Simulation summary

Zn solute at the bcc Mo Σ13 (510)[001] STGB, substituting for Mo, 1.32 solute atoms per nm²
functional: r2SCAN + Landauer transport
remark: this method missed its lab check on pure metals' clean boundaries; may not be converged
solute-induced increase in specific grain boundary resistance: 0.078 fΩ m²
specific resistance (resistance × area): 0.666 fΩ m²
average reflection probability R: 45.1 %
ballistic Landauer conductance per unit area: 0.6771 ×10¹⁵ S/m²

ruthenium substituting for Si at the Σ9 (221)[11̄0] symmetric tilt grain boundary in fluorite CoSi₂, 2.36 solute atoms per nm²
functional: LAK + Landauer transport
remark: the same calculation in r2SCAN missed its lab check on pure metals' clean boundaries; may not be converged
solute-induced increase in specific grain boundary resistance: 0.89 fΩ m²
specific resistance (resistance × area): 2.95 fΩ m²
average reflection probability R: 70.4 %
ballistic Landauer conductance per unit area: 0.2388 ×10¹⁵ S/m²